SnGeTe2(110) surface (P4/mmm, #123), 9.1 Å thick film by MACE-MPA-0 (machine-learned potential) → surface energy γ 0.2 J/m2
Al3P2As(11-20) surface (P3m1, #156), 3.9 Å thick film by PBE+D3(BJ) (remark: doubtful: it includes the strain energy of another functional's geometry) → surface energy γ 0.9 J/m2
IrCoGeSi(100) surface (P21, #4), 9.4 Å thick film by PBEsol (remark: doubtful: it includes the strain energy of another functional's geometry) → surface energy γ 1.5 J/m2
InGaN2 (P3m1), (11-20) surface, 8.3 Å film by LDA → surface energy γ 1.6 J/m2
wurtzite CdTe(10-10) surface (P63mc, #186), 16.2 Å thick film by PBEsol (remark: doubtful: it includes the strain energy of another functional's geometry) → surface energy γ 0.3 J/m2
Cd3S2Se (P-3m1), (11-20) surface, 3.9 Å film by LDA (remark: doubtful: it includes the strain energy of another functional's geometry) → surface energy γ 0.6 J/m2
Mg2Si(110) surface (Fm-3m, #225), 11.2 Å thick film by r2SCAN → surface energy γ 0.9 J/m2
HfNbN2 (C2/m), (010) surface, 7.7 Å film by r2SCAN (remark: doubtful: it includes the strain energy of another functional's geometry) → surface energy γ 2.6 J/m2